Calculated properties

| Formula | Symmetry | Method | Result |
|---|---|---|---|
| SrMoSiO5 | C2/c | r2SCAN+U | field gradient Vzz (Sr) 10.4 ×10²¹ V/m²; field gradient's asymmetry (Sr) 0.30; quadrupole coupling size (Sr) 76.5 MHz; highest NQR line (Sr) 12.7 MHz; field gradient Vzz (Mo) -12.9 ×10²¹ V/m²; field gradient's asymmetry (Mo) 0.97 |
| Ir₂InSi | P2/m, No. 10 | r²SCAN | mean interband ε2 from 800 to 2500 nm 13 |
| AgInSiSe₄ | I-4, No. 82 | r2SCAN+rVV10 | bulk modulus 34 GPa |
| AgGaIBr₃ | P1, No. 1 | r2SCAN+rVV10 | distance to the next valence band 0.04 eV |
| Na₂Ni₃O₅ | P-1, No. 2 | r2SCAN+U | nearest neighbours (Ni–O) 1.89 Å; nearest neighbours (Na–O) 2.21 Å |
| Ce(IO₃)₂F₂ | Pna2₁, No. 33 | r2SCAN shifted to the HSE06 gap | onset of direct absorption at 1 per μm 2.90 eV; theoretical onset above band gap 0.07 eV; onset of direct absorption at 10 per μm 3.05 eV; direct absorption at 589 nm 0.00 per μm; efficiency of an ideal solar cell 0.5 μm thick by direct absorption 5.8 % |
| Cs5AmO6 | C2/m | r²SCAN | effective density of valence states at 300 K 4.2e+20 per cm³; distance to the next valence band of its spin 0.85 eV; distance to the valence top of the other spin 0.93 eV |
| ordered Mg₀.₂₅Hg₀.₇₅S | P-43m, No. 215 | r2SCAN+rVV10 | energy above hull 54 meV/atom; cohesive energy 2.60 eV/atom; density 6.32 g/cm³; formation energy with spin-orbit coupling -0.561 eV/atom |